DFT results

At the DFT-r2SCAN level, TbNi3CuB (P6/mmm, No. 191) shows a room-temperature resistivity of 15.8 micro-ohm cm.
At the DFT-r2SCAN level, W<sub>4</sub>Mo<sub>3</sub> (I4/mmm, #139) shows a room-temperature resistivity of 6.3 micro-ohm cm.
According to DFT-PBEsol, NbMo<sub>3</sub> (Fm-3m, #225) has a room-temperature resistivity of 5.6 micro-ohm cm.
At the DFT-r2SCAN level, ScHf<sub>5</sub>N<sub>5</sub> (C2/m, #12) shows a room-temperature resistivity of 34.5 micro-ohm cm.
As measured, MgAl (phase not stated) has a resistivity of 38 μΩ cm. According to DFT-r2SCAN, MgAl (P4/mmm, #123) has a room-temperature resistivity of 4.6 micro-ohm cm.
At the DFT-r2SCAN level, Zr3Cu4Si4 (Immm) shows a room-temperature resistivity of 45.8 micro-ohm cm.
According to DFT-r2SCAN, Y<sub>5</sub>HfN<sub>5</sub> (C2/m, #12) has a room-temperature resistivity of 31.9 micro-ohm cm.
At the DFT-r2SCAN level, Zr<sub>6</sub>ON<sub>2</sub> (Pnnm, #58) shows a room-temperature resistivity of 141.0 micro-ohm cm.